Simulation summary

Ba6PTe2I3 (C2/m) / r²SCAN+rVV10 / 5p orbital population per Ba atom (occupied states): 6.0 / centroid of the occupied Ba 5p PDOS (EF = 0): -14.90 eV / 3p orbital population per P atom (occupied states): 5.0 / centroid of the occupied P 3p PDOS (EF = 0): -2.30 eV / 5s orbital population per Te atom (occupied states): 1.8 / centroid of the occupied Te 5s PDOS (EF = 0): -11.80 eV
SrCoTeO5 (C2/c) / r²SCAN+U / mh* normal to the bc plane: 9.9 m0 / mh* along b: 22 m0 / hole effective mass along the c axis: 47 m0
Pb2Cu(BO3)2 (P21/c) / r2SCAN / stiffness coefficient c11: 114 GPa / stiffness coefficient c12: 66.7 GPa / stiffness coefficient c13: 40.2 GPa / stiffness coefficient c22: 101 GPa / stiffness coefficient c23: 32.4 GPa / stiffness coefficient c33: 76.5 GPa
Cs2ScInBr6 (R-3) / r2SCAN / r²SCAN energy gap without spin-orbit interaction: 2.39 eV